{"compound": "ReVSe₃Te", "space_group": "Pm", "system": "biaxial ε_∥ = -3%, (001) plane", "method": "mTASK", "density of states within about 0.2 eV of the Fermi level [states/eV per atom]": 0.219}
{"compound": "WNbGe", "space_group": "P4/nmm", "system": "constrained to the ZrWGe lattice", "method": "r2SCAN", "density of states within about 0.2 eV of the Fermi level [states/eV per atom]": 0.662}
{"compound": "Co₃Al₂", "space_group": "R3̄m", "method": "r2SCAN", "density of states within about 0.2 eV of the Fermi level [states/eV per atom]": 0.693, "spin polarisation near the Fermi level [%]": -58.67, "largest spin moment on one atom [μB]": 1.680}
{"compound": "Zr₃TiC₂Pb₂", "space_group": "P3m1", "method": "optB88-vdW", "density of states within about 0.2 eV of the Fermi level [states/eV per atom]": 0.500}